{"compound": "TaSiAs", "space_group": "P4/nmm", "system": "(001) surface", "method": "r²SCAN", "r²SCAN adsorption energy of F [eV]": -0.083}
{"compound": "SnZrTe", "space_group": "P4/nmm", "method": "r2SCAN+rVV10", "magnetization M [Bohr magnetons per atom]": 0.0}
{"compound": "Na2Cd(SO4)2", "space_group": "C2/c", "method": "r2SCAN+rVV10", "magnetization M [Bohr magnetons per atom]": 0.0}
{"compound": "AgSbBr₄", "space_group": "P2/c", "method": "r2SCAN+rVV10", "crystal density [g/cm³]": 4.96, "ΔE vs. competing phases [meV per atom]": 12, "cohesive energy [eV/atom]": 2.54}